crystal & system & functional & remark & result \\
\hline
freestanding (001)-oriented monoclinic Hf0.5Zr0.5O2 (P21/c) thin film with a thickness of 6 cation layers & ordering: alternating Hf/Zr planes, added O (as peroxide): 2 per face per cell, cell area: 27 Å² & r2SCAN on r2SCAN+rVV10 geometries & not checked against measurements & surface energy σ (mean of both faces, relative to the crystal and free O2 at 0 K) 2.1 J m⁻²; E − E_ref (ref.: bulk monoclinic P21/c with isolated O2 at 0 K) 571.6 meV per cation; polymorph energy of the bulk from which the slab was cut, measured from the monoclinic (P21/c) bulk 0.3 meV per cation; ΔE_rxn for bare film + O2 → surface peroxide, per O added (negative if exothermic) 0.328 eV; unsigned vacuum potential jump ΔV_vac between opposite faces 0.03 eV \\
a free-standing (010) film of 6 cation layers cut from monoclinic (P21/c) HfO2 & 1×2 cell, bare & r2SCAN+rVV10 & not checked against measurements & surface energy σ (mean of both faces) 1.8 J m⁻²; total energy relative to the bulk m-phase (P21/c) 492.2 meV per cation; unsigned vacuum potential jump ΔV_vac between opposite faces 0.00 eV \\
free-standing (100) slab of tetragonal (P42/nmc) ZrO2 with 8 cation layers & both surfaces with 3 × (2 F in place of one O) per 37 Å² cell each, indexed to a 3.6 Å × 3.6 Å × 5.2 Å cell & one-shot HSE06 on r2SCAN+rVV10 orbitals and geometries & not checked against measurements; it may have no barrier to the lower form; only metastable & surface energy σ (mean of both faces, relative to the crystal and free HF and H2O at 0 K) -0.8 J m⁻²; formation energy relative to bulk monoclinic P21/c and gas-phase HF and H2O at 0 K -141.4 meV per cation \\